Calculations on a polar Pca2_1 Hf0.5Zr0.5O2(001) slab between the Ti faces of two TiN(111) electrodes shorted together (8 cation planes thick, ordered alloy, rock-salt TiN strained to fit the film, abrupt single-domain model, polarization counted from cubic fluorite, with W in place of all the outermost cations and 1 O added for each outermost cation at its top interface, polarized toward the top interface) with TASK on r2SCAN+rVV10 geometries (remark: not checked against measurements; sensitive to spin; the reference film became distorted at an interface) yield a change in electron barrier height at the top interface relative to the stoichiometric interface of 2.11 eV.